Computed values

Q: What does PBEsol on HSE06 geometries give for the Ca(Ga)–Ge(Ga) complex in wurtzite gallium(III) nitride (space group P63mc) (charge +1, spin 1/2, about C1 symmetry, nucleus: Ga with 4 N at 1.92 to 1.96 Å, 1.96 Å from the atom with the most spin, the higher in isotropic coupling's size of 2 such)?
A: The e²qQ/h for ⁶⁹Ga is 13.0 MHz and the N↑ − N↓ in the atom's Voronoi cell is -0.002 electrons.